First-principles data

Formula; Space group; Case; Theory; Remark; Maximum zone-center phonon frequency (no LO-TO splitting) [1/cm]
Ga6P5As; Cm; -; PET-OMAD-S (machine-learned potential); without LO-TO splitting; 367
orthorhombic Ta₂WMoAl₁₂; Pmmm, #47; -; PET-OMAD-S (machine-learned potential); without LO-TO splitting; 369
NbS2; -; sheet, +1% biaxial strain in its plane; GFN1-xTB (tight binding); without LO-TO splitting; 335
In3GaSe4; P3m1; -; PET-OMAD-S+D3(BJ) (machine-learned potential); without LO-TO splitting; 261